Calculated properties

Compound & Symmetry & System & Functional & Remark & Result \\
\hline
bixbyite In2O3 & Ia-3 & Si on In's site next to Zn on In's site, charge +1, spin 1/2, on the In site with 6 O at a mean 2.19 Å and the In site with 6 O at a mean 2.19 Å, about C1 symmetry, nucleus: In with 6 O at 2.10 to 2.29 Å, 2.2 Å from the atom with the most spin & DD-PBE0 on HSE06 geometries & a lower, rearranged state exists & indium-115 quadrupole coupling constant eQV_zz/h 136 MHz; Voronoi atomic spin population ρ -0.003 electrons \\
3-atom Sn cluster on the β-Si$_{3}$N$_{4}$(10$\bar{1}$0) surface with NH$_{2}$ and NH groups at 4.5 and 4.5 per nm², respectively & - & most stable configuration found, no reaction with the surface & r2SCAN+rVV10 & this method missed its lab check & average binding energy per atom of the supported cluster, free-atom reference (positive = bound) 2.26 eV \\
alpha-W & - & niobium-vacancy pair (Nb$_\text{W}$–V$_\text{W}$), in the lowest-lying minimum on its diffusion path & PBEsol & this method missed its lab check & lowest principal value of the force dipole tensor (positive when it dilates the crystal) -9.1 eV; second-largest principal component of the elastic dipole tensor (positive if the defect expands the lattice) -7.3 eV; maximum eigenvalue of the elastic dipole tensor P$_{ij}$ (positive = expansive) -7.3 eV \\
wurtzite GaN & P6$_{3}$mc & zinc-vacancy pair (Zn$_\text{Ga}$–V$_\text{N}$), N↑ − N↓ equivalent to 1 μB at q = +1 and 0 μB at q = 0 & r2SCAN + one-dimensional multiphonon theory with HSE06 coupling & one charge is never the lowest (negative U); such values missed their lab check badly, and real capture can be far faster & hole capture cross section by direct multiphonon emission at room temperature for the defect in charge state 0 8.1e-17 cm² \\
Si–Si bond oxidation by H$_{2}$O$_{2}$ in the presence of NH$_{3}$ in water (SiF$_{3}$-SiH$_{3}$ cluster model of Si) & - & 3 extra waters included explicitly, relative to the preassociated etchant at 1 M, multistep oxidation path & r2SCAN-D4/SMD//B3LYP-D4 & this method missed its lab check; in ωB97M-V/SMD it lies below a neighboring minimum, so is no barrier from that side & Gibbs energy ΔG of transition state 2 (transfer of hydrogen) relative to the infinitely separated reactants at 25 °C 12.0 kJ mol⁻¹ \\
V$_{2}$AlC & P6$_{3}$/mmc & interstitial oxygen atom, ground-state configuration, O adjacent to 3 Al and 2 V, for H$_{2}$O reacting to give dissolved O and free H$_{2}$ & PBEsol on rescaled r2SCAN geometries & not checked against measurements & solution energy without ZPE correction -0.54 eV; ΔE$_{sol}$ (with r2SCAN ZPE correction) -0.75 eV \\
m-ZrO$_{2}$ & - & germanium-nitrogen pair (Ge$_\text{Zr}$–N$_\text{O}$), charge state +1, at the O site coordinated by 3 Zr at 2.05–2.16 Å & r2SCAN & - & Bader charge on a single O atom at 2.1 Å from the defect centre -0.94 e; Bader charge on a single O atom at 2.2 Å from the defect centre -1.31 e; Bader charge on a single O atom at 2.4 Å from the defect centre -1.32 e; Bader charge on a single O atom at 2.6 Å from the defect centre -1.34 e; Bader charge on a single Zr atom at 2.7 Å from the defect centre 2.62 e; Bader charge on a single O atom at 2.8 Å from the defect centre -1.31 e \\
dimerized Ge(100) (2×1) fully covered by OH/H pairs, one per dimer, with the OH groups in line along one side of the row & - & Cl atom (bonded to Ge of the surface; accepting an H bond from O) of reacted Cl2 (split into Cl (on Ge) and Cl (with no bond to the surface)), 0.78 nm⁻² coverage & PBEsol ΔSCF on r2SCAN+rVV10 geometries & not checked against measurements; other products may be lower & ΔBE(Cl 2p3/2) vs. Cl bonded to Cl in Cl$_{2}$(g) -4.55 eV \\
F-modified monolayer MoS$_{2}$ (2.9 F/nm²) & - & recoil ejection of MoF3S from the surface, whole MoF$_{3}$S group kicked along the outward surface normal, 1 Mo–S bond to the surface, group's Mo atom 1.57 Å below the topmost atom, 1.40 nm² cell, 0 K & PBEsol on r2SCAN geometries & not checked against measurements & unrelaxed removal energy of neutral MoF$_{3}$S (all atoms fixed) 2.28 eV \\
scission of Zr(CH$_{2}$)(CH$_{3}$)* into Zr(CH$_{3}$)* and CH$_{2}$* on Al-terminated ZrAl$_{3}$ (110) in the D0₂₃ (ZrAl3-type) structure & - & - & harmonic transition-state theory on RPBE//rev-vdW-DF2 & the saddle has no imaginary mode on a rigid slab & log10(k$_{f}$/s⁻¹) at 200 °C 3.4; log10(k$_{f}$/s⁻¹) at 300 °C 5.0; log10(k$_{f}$/s⁻¹) at 400 °C 6.2; log10(k$_{rev}$/s⁻¹) at 300 °C, per site at unit coverages 2.1 \\
Al & Fm-3m & interstitial B next to a vacancy of Al & PBEsol & not checked against measurements & formation energy relative to the most stable B site 0.80 eV \\
monoclinic HfO$_{2}$ & - & calcium-fluorine pair (Ca$_\text{Hf}$–F$_\text{O}$), charge -1, on the O site with 3 Hf at 2.04 to 2.14 Å, atom: Ca with 6 O at 2.19 to 2.38 Å and 1 F at 2.24 Å, part of the defect & r2SCAN ΔSCF & such values missed their lab check, which had only other elements & Ca 2p XPS chemical shift vs. Ca on the Hf site (q = -2) 0.52 eV; initial-state term of ΔE$_{B}$(Ca 2p) (reference: Ca on the Hf site, defect charge -2) 0.46 eV; final-state contribution to the Ca 2p core-level shift relative to Ca on the Hf site in charge state -2 0.06 eV \\
zircon-type ZrSiO$_{4}$ & - & oxygen monovacancy, charge +1, spin 1/2, about Cs symmetry, nucleus: Zr with 7 O at 2.08 to 2.23 Å, 3.13 Å from the atom with the most spin & HSE06 & this charge is never the stable one; the isotropic part lacks core polarization & ⁹¹Zr dipolar hyperfine term T (A∥ = a$_{iso}$ + 2T) -2.51 MHz \\
bare Ir(111) & - & ordered monolayer of the alkyne C20H38 (R-C≡CH → RCC* + ½ H2, R = octadecyl), 5.24 molecules per nm², 1 per cell & BEEF-vdW on rev-vdW-DF2 geometries & not checked against measurements & work function of the bare surface 5.72 eV \\
amorphous phase of Co$_{35}$W$_{65}$ & - & melt-quenched, parallel starting moments, frozen lattice & PBEsol + Kubo-Greenwood & this method missed its lab check on glasses; not fully relaxed; a learned potential made the glass & residual resistivity of the spin channel parallel to the starting moments 240 uOhm cm; residual resistivity for spin opposite the initial magnetization, that channel alone 240 uOhm cm \\
amorphous Ga-Zn oxide (Ga:Zn = 1:2) & - & O atom (bonded to 1 Ga and 3 Zn; 3.37 Å from the defect) at an O vacancy (charge +2; the missing O was bonded to 4 Zn; nearest metals Zn at 2.2 Å, Zn at 2.6 Å, Zn at 2.8 Å, Ga at 3.1 Å and Zn at 3.3 Å) & HSE06 on r2SCAN geometries & such values missed their lab check; a learned potential made the glass; includes a lasting rearrangement of the glass & ¹⁷O NMR quadrupolar coupling parameter C_Q -1.60 MHz \\
diffusion of the interstitial O along the Σ5 (210)[001] symmetric tilt grain boundary in L12 Al3Sc & - & - & PBEsol & not checked against measurements & defect formation energy at the boundary minus that of the same defect in bulk Al$_{3}$Sc -0.71 eV \\
InGaZnO$_{4}$ & P2/m & vacancy-vacancy pair (V$_\text{O}$–V$_\text{O}$), Ga and Zn ordered in rows, charge +1, spin 1/2, on the O site with 3 In and 1 Zn at a mean 2.12 Å and the O site with 3 In and 1 Zn at a mean 2.12 Å, about C2h symmetry, nucleus: O with 1 Ga at 1.94 Å and 3 In at 2.19 to 2.24 Å, 2.19 Å from the atom with the most spin, mean of 4 alike & HSE06 & this charge is never the stable one & smallest-magnitude principal value of the ¹⁷O hyperfine tensor -18.2 MHz; ¹⁷O A-tensor eigenvalue of intermediate magnitude -18.2 MHz; largest-magnitude principal value of the ¹⁷O hyperfine tensor -25.8 MHz; A$_{iso}$^core(¹⁷O) 1.68 MHz \\
MoO$_{2}$I$_{2}$(ads) → MoO$_{2}$I(ads) + I(ads) on Mo(321) at an Al precoverage of 5.4 nm⁻² & - & slab cell with a surface area of 1.11 nm² & r2SCAN+rVV10//rev-vdW-DF2 & the same calculation in rev-vdW-DF2 missed its lab check on clean surfaces' barriers & transition-state energy referenced to the vapor-phase reactant -6.01 eV; ΔΔE_TS (covered − clean, each vs. gas phase) 1.63 eV \\
A-type La$_{2}$O$_{3}$ & - & substitutional chromium on the lanthanum site, N↑ − N↓ equivalent to 1 μB at q = +4 and 0 μB at q = +3 & HISS & an unsure charge correction; such values missed their lab check & E$_{em}$ for electron capture at q = +4 (vertical, if radiative) 3.80 eV \\
N on O's site with added H near the interface of amorphous SiO2 on amorphous InGaZnO4 & - & 1.1 Å into the amorphous InGaZnO4 from interface 2 & TASK & one site in one model; a metastable level in HSE06; the passivant doesn't stay bonded at the defect; the defect moves or rebonds away from this site; includes a wider rearrangement of the stack; an unsure charge correction; its depth differs with its charge; the same calculation in HSE06 missed its lab check & E$_{t}$ − E$_{v}$ (+5/+4), a-InGaZnO$_{4}$ 1.45 eV \\
commensurately strained Al$_{0.25}$Ga$_{0.75}$N on (0001) GaN & - & N atom (bonded to 4 Ga at 1.92 to 1.97 Å; 3.2 Å from the defect's centre; 3.5 Å into the GaN from the interface at the N face (000-1) of GaN) at an N vacancy (charge -1; 3.6 Å into the GaN from the interface at the N face (000-1) of GaN) in a stack & HSE06 ΔSCF & atoms' shifts narrowly missed their lab check; one small model of the interface; the alloy is an ordered stand-in & N 1s BE shift (reference: mean line position inside defect-free GaN) -0.64 eV \\
amorphous indium-gallium oxide (1:2 In:Ga) & - & Ga atom (bonded to 4 O; 2.81 Å from the defect) at an O vacancy (charge +2; the missing O was bonded to 2 In and 1 Ga; nearest metals In at 2.2 Å, In at 2.3 Å, Ga at 2.8 Å, Ga at 3.3 Å and Ga at 3.5 Å) & r2SCAN & such values missed their lab check; a learned potential made the glass; includes a lasting rearrangement of the glass & ⁷¹Ga QCC (C_Q) 29.5 MHz; η$_{Q}$ 0.51 \\
2H-AlN & - & boron-yttrium pair (B$_\text{Al}$–Y$_\text{Al}$), charge 0, atom: N with 1 B at 1.47 Å, 2 Al at 1.89 Å and 1 Y at 2.21 Å, 1.5 Å from the defect & r2SCAN ΔSCF & such values missed their lab check & N 1s BE shift vs. pristine crystal 0.07 eV; initial-state N 1s binding-energy shift with respect to the pristine crystal 0.07 eV; screening contribution to the N 1s binding-energy shift with respect to the pristine crystal 0.00 eV \\